Computed values

diamond cubic elemental silicon (Fd-3m, cubic), (O_{i} + Au_{Si}) complex, charge-state-specific ground-state geometry | DD-r2SCAN | defect relaxation volume for q = 0: 13.4 Å3 | min. slope of formation energy vs. (001) biaxial tensile strain across orientational variants of the defect, charge 0: -164 meV/% | upper bound over defect orientations of the formation energy change per unit tensile biaxial strain in the (001) plane, defect charge 0: 13 meV/% | minimum ∂E_form/∂ε over orientations, uniaxial tension along [110] with lateral relaxation, charge state 0: -143 meV/% | strain derivative of the defect formation energy for uniaxial stress along [110] (tensile strain positive), charge state 0, maximum over defect orientations: 8 meV/%
monoclinic HfO2 (P21/c), S on O's site next to a vacancy of O, in its lowest form at each charge | r²SCAN (remark: not checked against measurements) | defect relaxation volume in charge state +2 at EF = E_VBM: 8.6 Å3 | Ω_rel for q = +2 with EF at the conduction-band minimum: 10.3 Å3 | slope of defect formation energy vs. (001) biaxial tensile strain, charge state +2, Fermi level at VBM: -158 meV/% | strain sensitivity of the charged-state formation energy at the VBM, q = +2, uniaxial tensile stress along [100], signed per unit tensile strain: -58 meV/%